[VASP (PBEsol with hybrid band edges)] 10^19.7 cm⁻³ Na-doped SnSe from growth at 440 °C and anion share 1: decimal logarithm of the hole number density per cubic centimetre = 19.70, log10 of the compensating charge concentration in cm⁻³ = 14.96, supersaturation Δμ = -0.0666 eV
[VASP (PBEsol)] 10^19.4 cm⁻³ Nb-doped MoS2 from growth at 800 °C and anion share 0.7: decimal logarithm of the hole number density per cubic centimetre = 18.90, acceptor energy level = 0.0980 eV, solid solubility as log10(atoms/cm³) = 20.71, supersaturation Δμ = -0.713 eV
[VASP (PBEsol with hybrid band edges)] Ga-doped Ge (10^20.35 cm⁻³) grown at 450 °C: decimal logarithm of the hole number density per cubic centimetre = 20.35
[VASP (PBEsol)] crystal of Cu2O with magnesium doping of 10^19.6 per cm³, thermally annealed at 550 °C following 600 °C growth at anion share 1 under hydrogen at 10^−0.5 bar (remark: hydrogen from H2 or its compound with the anion, whichever gives it the lower chemical potential): decimal logarithm of the hole number density per cubic centimetre = 20.26, acceptor energy level = 0.145 eV
[VASP (PBEsol)] GaSe, doped with 10^18 cm⁻³ Cd, grown at 900 °C with anion share 1 and 10^0 bar of hydrogen: decimal logarithm of the hole number density per cubic centimetre = 17.79, log10 of the compensating charge concentration in cm⁻³ = 16.94, supersaturation Δμ = -0.110 eV
[our DFT code (r2SCAN)] 10^18.4 cm⁻³ Be-doped AlSb from growth at 450 °C and anion share 0.55: decimal logarithm of the hole number density per cubic centimetre = 18.40, acceptor energy level = 0.0293 eV, supersaturation Δμ = -0.136 eV
[VASP (PBEsol with hybrid band edges)] SnO, doped with 10^19.72 cm⁻³ Na, grown at 700 °C with anion share 1 and 10^−2 bar of hydrogen, annealed at 250 °C (remark: hydrogen from H2 or its compound with the anion, whichever gives it the lower chemical potential): decimal logarithm of the hole number density per cubic centimetre = 19.64, log10 of the compensating charge concentration in cm⁻³ = 16.54, supersaturation Δμ = 0.135 eV
[HSE06 defect energies in mass action] SiC (polytype 4H, dopant Al, dopant concentration 10^20.28/cm³, growth temp. 2200 °C, anion share 1): decimal logarithm of the hole number density per cubic centimetre = 19.34, solid solubility as log10(atoms/cm³) = 20.30, supersaturation Δμ = -0.0199 eV